Computed values

rhombohedral Ge6SnTe8 (#148), 2D form, 1 layer | rev-vdW-DF2 | formation energy per atom: 0.1 eV atom⁻¹
Zr3NO (R-3), (0001) surface, 5.2 Å film | SOGGA | workfunction: 4.3 eV
triclinic Al3Ga3P5As (#1) | r²SCAN+D3(BJ)-ATM | formation energy per atom: -0.6 eV atom⁻¹
Zn5Se4Te (Cm), Ga substituting for Zn (next to 3 Se and 1 Te), 1 in 15 | DFT-HSE06 | energy of substitution: 1.7 eV
MgHfPd2 (P63/mmc), Au substituting for Pd, 1 in 16 | DFT-PBEsol | energy of substitution: 0.2 eV
monoclinic RbKGe2H6 (#6) | DFT-PBEsol | bulk modulus B_0: 13 GPa
La3Bi2S (P-3m1), (11-20) surface, 6.7 Å film | DFT-PBEsol | workfunction: 3.4 eV
orthorhombic Ru3Ir(100) slab (#44), 4.1 Å film | DFT-PBEsol | DOS within ~0.2 eV of E_F: 1.732 states/eV per atom